Computed values

tetragonal Cu1 Mg1 Sc1 Zr1 in P4mm was studied in DFT (r2SCAN), where its atomic volume equals 20 Å3/atom.

UAl4 in Imma was studied in DFT (r2SCAN), where its mean net atomic charge of U from Bader analysis equals 0.78 e and its mean net atomic charge of Al from Bader analysis equals -0.20 e.

triclinic C₁₆H₁₁ClO₂ in P-1 was studied in r²SCAN+rVV10, where its energy separation ΔE to the next valence band equals 0.15 eV.

AgGaTeS in Cc was studied in r²SCAN+rVV10, where its B/G equals 3.22, its longitudinal acoustic velocity equals 3.86 km/s, its shear sound velocity equals 1.81 km/s, its average acoustic velocity equals 2.04 km/s, its θ_Debye equals 206 K and its minimum phonon thermal conductivity equals 0.48 W/m-K.

Pd8Cu2Sn in C2/m was studied in DFT (r2SCAN), where its Vzz(Cu) equals -0.77 ×10²¹ V/m², its copper electric field gradient (EFG) asymmetry parameter equals 0.28, its Cu quadrupolar coupling magnitude equals 4.07 MHz, its maximum copper nuclear quadrupole resonance (NQR) frequency equals 2.06 MHz, its Vzz(Sn) equals 4.06 ×10²¹ V/m² and its tin electric field gradient (EFG) asymmetry parameter equals 0.72.

Within r²SCAN+rVV10, monoclinic Mn1 Se4 Ti1 in C2/m is found to have a magnetic moment at the Mn site of 3.26 μ_B and a magnetic moment at the Ti site of 0.09 μ_B.

Within hybrid DFT (HSE06), Tutton salt Tl₂Ni(SeO₄)₂·6H₂O is found to have a calculated direct band gap of 5.36 eV and a calculated E_gap with SO coupling of 5.17 eV.

monoclinic Ag2 Co1 Cu1 O4 in P2/m was studied in r²SCAN+U, where its mean net atomic charge of Ag from Bader analysis equals 0.54 e, its mean net atomic charge of Cu from Bader analysis equals 1.40 e, its mean net atomic charge of Co from Bader analysis equals 1.52 e and its mean net atomic charge of O from Bader analysis equals -1.00 e.